Q: What does PET-OMat-S (machine-learned potential) give for Pt₄Si₃Ge (Pm)?
A: The volume is 15.7 Å³ per atom.

Task: estimate the r2SCAN+D3(BJ) result for Br substituting for Se (next to 2 Nb and 1 W) in NbWS3Se (P1) (1 in 4).
Answer: energy of substitution -0.51 eV

Task: estimate the DFT-PBEsol result for a neutral Sb-on-Ga antisite in CuPt-ordered InGaSb2 (R3m) (28-atom cell).
Answer: mean radial shift ⟨Δr⟩ of the defect's first neighbours (negative if inward) 0.240 Å and maximum host-atom displacement 0.303 Å

Task: estimate the PET-OMat-S (machine-learned potential) result for the (11-20) surface of InGaP2 (R-3m) (5.7 Å film).
Answer: E_surf 0.59 J m⁻²